Calculated properties

HSE06 gives interstitial hydrogen near the interface between HfSiO4 and Si(001) (interface 2, lower Si (001) face/HfSiO4, 7.9 Å on the Si side, 2 Si coordination for charge +1, 1 Si coordination for charge -1) (remark: one site in one model; a metastable level; this method missed its lab check) a (0/-1) charge transition level above the VBM of amorphous HfSiO4 of 3.98 eV and an E_c − E(0/-1), amorphous HfSiO4 of 1.92 eV.